Calculated properties

| compound | symmetry | case | functional | remark | result |
|---|---|---|---|---|---|
| SnSi10C | Pm, monoclinic | V_C^0, 48 atoms/cell | r²SCAN | doubtful | cell spin magnetic moment 0.250 μ_B; largest on-site spin moment 0.030 μ_B |
| Ca4YSe5 | I4/m | - | SevenNet-0 (machine-learned potential) | - | average volume per atom 26.1 Å³ per atom |
| SrMgP2O7 | C2, monoclinic | - | PBEsol | - | avg. distance from Sr to its 6 NNs 2.494 Å; avg. distance from Mg to its 6 NNs 2.133 Å |
| Nb3S4 | P63/m, hexagonal | Fe_Nb, doped with 16.7% iron | HISS | - | cell spin magnetic moment 2.387 μ_B; largest on-site spin moment 3.366 μ_B |
| ordered In0.25Al0.75As0.75Sb0.25 | P3m1, trigonal | (11-20) facet, 4.2 Å thick film | N12-SX | - | IP 5.73 eV |
| In2AsPS2 | Pm | - | r²SCAN | - | average volume per atom 21.5 Å³ per atom |
| Mn4FePtNi4 | P4/m, tetragonal | - | r²SCAN | - | v_t (polycrystal) 2.882 km/s; Debye temperature derived from elastic moduli 410.1 K |
| Ba3In2Ge2 | Immm, orthorhombic | (100) facet, 4.5 Å thick film | PBEsol | - | E_vac − E_F 2.74 eV |
| Sc2RuAl3 | P63/mmc, hexagonal | Cd_Al, doped with 5.56% cadmium | PBEsol | doubtful: the average over energy may be far from the value at the Fermi level itself, and can even change the other way | DOS near E_F (about ±0.4 eV) 0.648 states/eV per atom |
| alpha-cristobalite GeO2 | - | P_O, 1 in every 16 substituted | SevenNet-0 (machine-learned potential) | - | substitution energy E_sub 3.83 eV |
| TlHfS2F | P21/m, monoclinic | (010) facet, 7.3 Å thick film | r²SCAN | - | γ_surf 0.47 J/m2 |
| LaAlNb2O8 | P2, monoclinic | - | r²SCAN | - | calculated bandgap energy 3.57 eV |